First-principles data

According to r2SCAN+rVV10, a polar Pca2_1 Hf0.5Zr0.5O2(001) slab between the O faces of two RuO2(100) electrodes shorted together (8 cation planes thick, ordered alloy, rutile RuO2 strained to fit the film, abrupt single-domain model, polarization counted from cubic fluorite, with 1 O added for each outermost cation at its top interface, polarized away from the top interface, planes counted from the interface that the polarization points away from) (remark: not checked against measurements) has an average cation Bader charge in cation layer 7 of 2.66 e and an average cation Bader charge in cation layer 8 of 2.63 e.
At the r2SCAN+rVV10 level, a shorted capacitor of wurtzite Al0.86Sc0.14N (0001) between V-ended VN(111) electrodes (8 cation planes thick, ordered alloy with zigzag chains of the rarer cation, rock-salt VN strained to fit the film, abrupt single-domain model, planes counted from the interface that the polarization points away from) (remark: not checked against measurements) shows an average cation Bader charge in cation layer 7 of 2.32 e and an average cation Bader charge in cation layer 8 of 1.91 e.